Calculated properties

A (0001)-oriented surface of hcp barium metal (14.2 Å thin film) was studied in WC (remark: doubtful: it includes the strain energy of another functional's geometry), where its surface energy σ equals 0.33 J m⁻². Within PET-MAD-S 1.6 (machine-learned potential), a (100)-oriented surface of stannite copper cadmium germanium selenide (No. 121) (5.7 Å thin film) is found to have a surface energy σ of 0.65 J m⁻². Within PBEsol, a (001)-oriented surface of Nb11W (No. 71) (14.7 Å thin film) is found to have a surface energy σ of 2.62 J m⁻². Within vdW-DF3-opt2, a (100)-oriented surface of BaAg4Sb2 (No. 136) (12.7 Å thin film) (remark: doubtful: it includes the strain energy of another functional's geometry) is found to have a surface energy σ of 0.68 J m⁻². Within PBEsol, a (11-20)-oriented surface of Mg2Zn3Se2Te3 (No. 160) (8.5 Å thin film) is found to have a surface energy σ of 0.33 J m⁻². Within r2SCAN+rVV10, the (11-20) surface of IrRh2CoAl4 (R-3m) (8.3 Å film) (remark: doubtful: it includes the strain energy of another functional's geometry) is found to have a surface energy σ of 2.40 J m⁻². A (010)-oriented surface of MgIrP (No. 14) (5.2 Å thin film) was studied in PBEsol, where its surface energy σ equals 1.50 J m⁻². Within r2SCAN+SOC, a (110)-oriented surface of Mg3PtAu2 (No. 123) (4.5 Å thin film) (remark: doubtful: it includes the strain energy of another functional's geometry) is found to have a surface energy σ of 1.06 J m⁻². A (11-20)-oriented surface of diyttrium carbide (No. 164) (3.5 Å thin film) was studied in r2SCAN, where its surface energy σ equals 1.04 J m⁻². The (11-20) surface of Zr3NbAl2C2 (P3m1) (4.8 Å film) was studied in r2SCAN+D3(BJ), where its surface energy σ equals 2.47 J m⁻². The (010) surface of PtNiZn3 (C2/c) (13.6 Å film) was studied in WC (remark: doubtful: it includes the strain energy of another functional's geometry), where its surface energy σ equals 1.10 J m⁻². Within HSE06, a (11-20)-oriented surface of VMoMnFeAl (No. 160) (8.1 Å thin film) (remark: doubtful: it includes the strain energy of another functional's geometry) is found to have a surface energy σ of 3.00 J m⁻². Within r2SCAN, a (010)-oriented surface of MgCu2SiSSe3 (No. 8) (4.0 Å thin film) is found to have a surface energy σ of 0.49 J m⁻². Within HSE06, a (110)-oriented surface of ordered CoIn0.2Al0.8 (No. 123) (6.0 Å thin film) (remark: doubtful: it includes the strain energy of another functional's geometry) is found to have a surface energy σ of 2.24 J m⁻². Within PBEsol, a (100)-oriented surface of RbKMgH4 (No. 107) (6.1 Å thin film) is found to have a surface energy σ of 0.38 J m⁻². The (100) surface of Np (P4/nmm) (11.4 Å film) was studied in r2SCAN, where its surface energy σ equals 1.92 J m⁻². A (101)-oriented surface of PdTl2 (No. 140) (6.5 Å thin film) was studied in r2SCAN+SOC (remark: doubtful: it includes the strain energy of another functional's geometry), where its surface energy σ equals 0.54 J m⁻². The (110) surface of Ba2PoMnO6 (Fm-3m) (8.7 Å film) was studied in r2SCAN (remark: not the ground state), where its surface energy σ equals 1.23 J m⁻². Within PBEsol, a (110)-oriented surface of Sc4GeTe4 (No. 12) (7.6 Å thin film) is found to have a surface energy σ of 1.07 J m⁻². Within SevenNet-l3i5 (machine-learned potential), the (001) surface of Y4CoPd (C2/c) (10.2 Å film) is found to have a surface energy σ of 0.69 J m⁻². The (100) surface of Ti2Mo3Si4 (P21/c) (12.3 Å film) was studied in PET-OMAD-S (machine-learned potential), where its surface energy σ equals 2.11 J m⁻². Within PBEsol, a (10-10)-oriented surface of Zr2NiP2 (No. 194) (13.0 Å thin film) is found to have a surface energy σ of 2.37 J m⁻². A (100)-oriented surface of Fr2TaOCl5 (No. 107) (7.1 Å thin film) was studied in HSE06, where its surface energy σ equals 0.07 J m⁻². A (010)-oriented surface of strontium trisulfide (No. 41) (12.1 Å thin film) was studied in r2SCAN, where its surface energy σ equals 0.32 J m⁻².